At the PBEsol+SOC level, an Ag(Li) center in rhombohedral LiLa2FeO6 (R-3, rhombohedral) (1 of 4 replaced) (remark: not the ground state) shows a net spin moment of the cell of 11.98 μB, a largest spin moment on one atom of 2.276 μB and a largest orbital moment on one atom, in size of 0.025 μB.